Calculations on erbium-doped tetragonal Hf0.5Zr0.5O2 (space group P42/nmc) with Er on 6.25% of its cation sites and compensating vacancies on 1.56% of its O sites (in-plane cell vectors of the polar phase's (111) plane scaled by 0% biaxial strain, own orientation of lowest energy, one special quasi-random Hf15Zr15Er2O63 cell) with r²SCAN+rVV10 yield a volume per cation site of 33.44 Å^3 and a mean biaxial stress (tension positive) of 0.3 GPa. Calculations on antipolar o-ZrO2 (Pbca) with 3.12% Ba cation substitution compensated by 1.56% vacancies on the O sublattice (in-plane cell vectors of the polar phase's (111) plane scaled by -2% biaxial strain, own orientation of lowest energy, one special quasi-random Zr31BaO63 cell) with r²SCAN+rVV10 yield a volume per cation site of 33.36 Å^3 and a mean biaxial stress (tension positive) of -6.4 GPa. With r²SCAN+rVV10, we obtain for wurtzite GaN with 4.17% Lu on the cation sublattice (σ = 0, Ga46Lu2N48 SQS (one configuration), lowest path found for P reversal of 48 f.u., no constraint on the path) an average volume per cation in the transition-state structure of 23.57 Å^3, a lattice parameter ratio c/a of the transition-state structure of 1.644 and a calculated VBM–CBM gap (at the transition state) of 2.18 eV. With r²SCAN+rVV10, we obtain for wurtzite Al0.67Sc0.33N with 33.3% Ga on the cation sublattice (zero stress, one Sc16Al16Ga16N48 special quasirandom structure (SQS)) a volume per cation site of 23.74 Å^3, a ratio of the c to the a lattice parameter of 1.556 and an average internal parameter u of 0.3899. With r²SCAN+rVV10, we obtain for wurtzite ZnS with 8.33% Mg on the cation sublattice (zero stress, one Zn44Mg4S48 special quasirandom structure (SQS)) a volume per cation site of 39.24 Å^3, a ratio of the c to the a lattice parameter of 1.640 and an average internal parameter u of 0.3744. Calculations on rock salt AlN with Zr on 18.8% of the cation sites and compensating vacancies on 6.25% of the cation sites (stress-free, one quasi-random Al36Zr9N48 cell) with r²SCAN+rVV10 yield a volume per cation site of 18.36 Å^3. Calculations on polar orthorhombic (Pca21) HfO2 with Ba on 3.12% of the cation sites and compensating vacancies on 1.56% of the O sites (clamped to the polar phase's (001) plane at +2% biaxial strain, in its own lowest orientation, one quasi-random Hf31BaO63 cell) with r²SCAN+rVV10 yield a volume per cation site of 34.07 Å^3 and a mean biaxial stress (tension positive) of 5.3 GPa. Calculations on antipolar orthorhombic (Pbca) ZrO2 with Ca on 3.12% of the cation sites and compensating vacancies on 1.56% of the O sites (clamped to the polar phase's (001) plane at 0% biaxial strain, in its own lowest orientation, one quasi-random Zr31CaO63 cell) with r²SCAN+rVV10 yield a volume per cation site of 34.00 Å^3 and a mean biaxial stress (tension positive) of 1.5 GPa. Calculations on Ti-doped polar orthorhombic ZrO2 (Pca2₁) with Ti on 6.25% of cation sites (in-plane cell vectors of the polar phase's (001) plane scaled by +1% biaxial strain, own orientation of lowest energy, one special quasi-random Zr30Ti2O64 cell) with r²SCAN+rVV10 yield a volume per cation site of 33.97 Å^3 and a mean biaxial stress (tension positive) of 2.2 GPa. Calculations on Pca2_1 ZrO2:(La,Ce) with 6.25% La and 3.12% Ce on the cation sublattice and 1.56% charge-compensating V_O on the O sublattice (zero stress, one Zr29La2CeO63 special quasirandom structure (SQS)) with r²SCAN+rVV10 yield a volume per cation site of 34.81 Å^3 and a mean anion polar displacement (fluorite reference) of 0.260 angstrom. With r²SCAN+rVV10, we obtain for polar orthorhombic (Pca21) ZrO2 with Al on 12.5% of the cation sites and compensating vacancies on 3.12% of the O sites, with the dopants filling adjacent cation planes in turn, normal to the polar phase's a axis (stress-free, Zr28Al4O62 cell) (remark: the polar phase is strongly distorted) a volume per cation site of 33.24 Å^3 and a mean anion polar displacement (fluorite reference) of 0.181 angstrom. Calculations on ZrO2 (polar orthorhombic Pca2₁) doped with La on 6.25% of the cation sublattice and charge-balanced by vacancies on 1.56% of O sites (film orientation (001), +2% biaxial strain, Zr30La2O63 simulation cell, one quasi-random structure) with r²SCAN+rVV10 yield a volume per cation site of 35.55 Å^3, a mean anion polar displacement (fluorite reference) of 0.248 angstrom and a mean biaxial stress (tension positive) of 7.2 GPa. Calculations on gadolinium-doped tetragonal Hf0.5Zr0.5O2 (space group P42/nmc) with Gd on 12.5% of its cation sites and compensating vacancies on 3.12% of its O sites (zero stress, one Hf14Zr14Gd4O62 special quasirandom structure (SQS)) with r²SCAN+rVV10 (remark: the tetragonal cell is distorted, and is tetragonal only on average; nearer to cubic than to tetragonal) yield a volume per cation site of 33.83 Å^3. With r²SCAN+rVV10, we obtain for GaN (wurtzite, P6_3mc) (stress-free, lowest unconstrained path found for polarization reversal in 48 formula units) an average volume per cation in the transition-state structure of 23.18 Å^3, a lattice parameter ratio c/a of the transition-state structure of 1.643 and a calculated VBM–CBM gap (at the transition state) of 2.20 eV. With r²SCAN+rVV10, we obtain for Lu-doped layered hexagonal GaN (16.7% of cation sites, layers held flat) (Ga40Lu8N48 SQS supercell, one configuration, coherent with wurtzite (0001) at -1% biaxial strain) a volume per cation site of 23.53 Å^3, a ratio of the c to the a lattice parameter of 1.608 and a mean biaxial stress (tension positive) of -21.2 GPa. Calculations on wurtzite GaN with 58.3% Sc on the cation sublattice (σ = 0, Sc28Ga20N48 SQS (one configuration), lowest path found for P reversal of 48 f.u., no constraint on the path) with r²SCAN+rVV10 yield an average volume per cation in the transition-state structure of 24.91 Å^3, a lattice parameter ratio c/a of the transition-state structure of 1.317 and a calculated VBM–CBM gap (at the transition state) of 1.80 eV. With r²SCAN+rVV10, we obtain for Hf0.5Zr0.5O2 (polar orthorhombic Pca2₁) doped with Ca on 3.12% of the cation sublattice and charge-balanced by vacancies on 1.56% of O sites (in-plane cell vectors of the polar phase's (001) plane scaled by -2% biaxial strain, own orientation of lowest energy, one special quasi-random Zr16Hf15CaO63 cell) a volume per cation site of 33.57 Å^3 and a mean biaxial stress (tension positive) of -1.2 GPa. Calculations on antipolar o-ZrO2 (Pbca) with 6.25% Sc cation substitution compensated by 1.56% vacancies on the O sublattice (in-plane cell vectors of the polar phase's (111) plane scaled by -2% biaxial strain, own orientation of lowest energy, one special quasi-random Zr30Sc2O63 cell) with r²SCAN+rVV10 yield a volume per cation site of 32.97 Å^3 and a mean biaxial stress (tension positive) of -7.4 GPa. Calculations on polar orthorhombic (Pca21) Hf0.5Zr0.5O2 with Sr on 3.12% of the cation sites and compensating vacancies on 1.56% of the O sites ((111) film at +3% biaxial strain, one quasi-random Zr16Hf15SrO63 cell) with r²SCAN+rVV10 yield a volume per cation site of 34.88 Å^3, a mean anion polar displacement (fluorite reference) of 0.238 angstrom and a mean biaxial stress (tension positive) of 8.3 GPa. With r²SCAN+rVV10, we obtain for hexagonal wurtzite AlN containing scandium on 16.7% of cation sites, arranged as whole columns along [0001] (variable-cell relaxation to zero stress, Al40Sc8N48 supercell) a volume per cation site of 21.86 Å^3, a ratio of the c to the a lattice parameter of 1.569 and an average internal parameter u of 0.3878. With r²SCAN+rVV10, we obtain for polar o-HfO2 co-doped with cation-site V (12.5%) and anion-site N (6.25%) (σ = 0, Hf28V4O60N4 SQS (one configuration), lowest path found for P reversal of 32 f.u., no constraint on the path) an average volume per cation in the transition-state structure of 33.41 Å^3 and a calculated VBM–CBM gap (at the transition state) of 2.14 eV. With r²SCAN+rVV10, we obtain for Ge-doped polar orthorhombic ZrO2 (Pca2₁) with Ge on 6.25% of cation sites ((111) film biaxially strained by +1%, one Zr30Ge2O64 SQS, P reversal in 32 f.u., lowest path found, path unconstrained) an average volume per cation in the transition-state structure of 34.09 Å^3 and a calculated VBM–CBM gap (at the transition state) of 4.54 eV. Calculations on Hf0.5Zr0.5O2 (polar orthorhombic Pca2₁) doped with Sc on 6.25% of the cation sublattice and charge-balanced by vacancies on 1.56% of O sites (film orientation (111), -3% biaxial strain, Hf15Zr15Sc2O63 simulation cell, one quasi-random structure) with r²SCAN+rVV10 yield a volume per cation site of 32.38 Å^3, a mean anion polar displacement (fluorite reference) of 0.284 angstrom and a mean biaxial stress (tension positive) of -13.0 GPa. Calculations on GaN (wurtzite), Zn content 4.17% and Ta content 2.08% of cation sites (zero stress, one Ga45Zn2TaN48 special quasirandom structure (SQS)) with r²SCAN+rVV10 yield a volume per cation site of 22.79 Å^3, a ratio of the c to the a lattice parameter of 1.626 and an average internal parameter u of 0.3770. Calculations on Gd/Nb co-substituted Pca2₁ ZrO2 (Gd on 12.5% of cation sites, Nb on 12.5% of cation sites) (mechanically free, single SQS configuration Zr24Gd4Nb4O64, uniform polarization flip, spacer layers turn polar and polar layers turn into spacers) with r²SCAN+rVV10 (remark: 4f levels left out) yield an average volume per cation in the transition-state structure of 34.64 Å^3 and a calculated VBM–CBM gap (at the transition state) of 3.62 eV. Calculations on GaN (wurtzite), Zn content 12.5% and Si content 12.5% of cation sites (zero stress, one Ga36Zn6Si6N48 special quasirandom structure (SQS)) with r²SCAN+rVV10 yield a volume per cation site of 22.18 Å^3, a ratio of the c to the a lattice parameter of 1.630 and an average internal parameter u of 0.3766. Calculations on polar orthorhombic (Pca21) HfO2 with Sc on 12.5% of the cation sites and Nb on 12.5% of the cation sites (stress-free, one quasi-random Hf24Sc4Nb4O64 cell, uniform polarization reversal through the tetragonal structure) with r²SCAN+rVV10 yield an average volume per cation in the transition-state structure of 33.01 Å^3 and a calculated VBM–CBM gap (at the transition state) of 3.65 eV. With r²SCAN+rVV10, we obtain for polar o-ZrO2 co-doped with cation-site Ta (12.5%) and anion-site N (6.25%) (stress-free, one Zr28Ta4O60N4 SQS, homogeneous ferroelectric reversal, oxygen shifting across the cation planes via the Pbcm phase) an average volume per cation in the transition-state structure of 33.00 Å^3 and a calculated VBM–CBM gap (at the transition state) of 3.55 eV. With r²SCAN+rVV10, we obtain for wz-AlN with In on 8.33% of all cation sites, ordered into alternate cation layers along c (variable-cell relaxation to zero stress, Al44In4N48 supercell) a volume per cation site of 21.48 Å^3, a ratio of the c to the a lattice parameter of 1.606 and an average internal parameter u of 0.3810. With r²SCAN+rVV10, we obtain for polar o-HfO2 co-doped with cation-site Sc (3.12%) and anion-site F (1.56%) (zero stress, one Hf31ScO63F special quasirandom structure (SQS)) a volume per cation site of 33.11 Å^3 and a mean anion polar displacement (fluorite reference) of 0.286 angstrom. With r²SCAN+rVV10, we obtain for polar orthorhombic (Pca21) HfO2 with Er on 6.25% of the cation sites and compensating vacancies on 1.56% of the O sites ((001) film at 0% biaxial strain, one quasi-random Hf30Er2O63 cell) a volume per cation site of 33.45 Å^3, a mean anion polar displacement (fluorite reference) of 0.273 angstrom and a mean biaxial stress (tension positive) of 0.0 GPa. Calculations on cubic rocksalt (B1) Al0.75Sc0.25N with 2.08% lutetium substitution on the cation sublattice (zero stress, one Al35Sc12LuN48 special quasirandom structure (SQS)) with r²SCAN+rVV10 yield a volume per cation site of 18.37 Å^3.